Simulation summary

Sc₃CuAg₂ [P4/mmm] / r2SCAN meta-GGA / wavelength (dip in reflectance): 510 nm / reflectance (dip in reflectance): 31 %
HfTaTe₄ [P2/m] / r²SCAN+rVV10 / wavelength (dip in reflectance): 540 nm / reflectance (dip in reflectance): 25 %
Ba₂LaS₃ [C2/m] / r²SCAN+rVV10 / wavelength (dip in reflectance): 620 nm / reflectance (dip in reflectance): 5 %
Ca2CoAuN [P4/mmm] / r2SCAN meta-GGA / wavelength (dip in reflectance): 410 nm / reflectance (dip in reflectance): 37 %